Computed values

Na2FeS3 [P2_1, No. 4]; DFT (r2SCAN); net magnetic moment μ: 0.00 Bohr magnetons per atom
BaHoCuTe3 [Cmcm, No. 63]; hybrid DFT (HSE06); density: 6.64 g/cc; energy relative to the most stable decomposition products: -39 meV atom⁻¹
Ni9Cu3Ge4Si2 [P-62m, No. 189], H interstitial; DFT (r2SCAN); H binding energy (one added atom): -0.86 eV; excess volume of the cell with one added H atom over the pristine cell: 3.4 Å^3; H-induced change in net cell magnetic moment (one atom added): 0.00 μ_B
Sn2SbTe [R-3m]; RPBE (remark: on (0001)); zero-charge potential calculated with the RPBE functional: 0.01 V; Cdl (RPBE): 14.4 μF/cm²